{"formula": "Li24V8O31(O2)", "sg": "Cm", "xc": "r2SCAN meta-GGA", "E_form [eV/atom]": -2.49}
{"formula": "K3BiO", "sg": "P21/m", "xc": "r²SCAN+rVV10", "E_form [eV/atom]": -0.98}
{"formula": "CaAl2SiC3", "sg": "P63mc", "xc": "r2SCAN meta-GGA", "E_form [eV/atom]": -0.25}
{"formula": "BaNi4O8", "sg": "R-3m", "xc": "r²SCAN+U", "E_form [eV/atom]": -1.25}
{"formula": "CdIn32Sn8S31", "sg": "P1", "xc": "HSEsol", "E_form [eV/atom]": -0.55}
{"formula": "HfZr2O6", "sg": "P42/mnm", "xc": "HSE06 hybrid DFT", "E_form [eV/atom]": -3.57}
{"formula": "SrCu2O4", "sg": "P4/mnc", "xc": "r²SCAN+U", "E_form [eV/atom]": -1.36}
{"formula": "half-Heusler MgPtSn", "xc": "r2SCAN meta-GGA", "E_form [eV/atom]": -0.73}
{"formula": "orthorhombic Cr2Mo3O12", "xc": "r2SCAN meta-GGA", "E_form [eV/atom]": -2.20}
{"formula": "MgSc6C2O6", "sg": "Fm-3m", "xc": "r²SCANh", "E_form [eV/atom]": -2.82}
{"formula": "Cs3LiMo6Se8", "sg": "P-1", "xc": "r2SCAN meta-GGA", "E_form [eV/atom]": -0.88}
{"formula": "InHfF5", "sg": "Cmcm", "xc": "HSEsol", "E_form [eV/atom]": -3.30}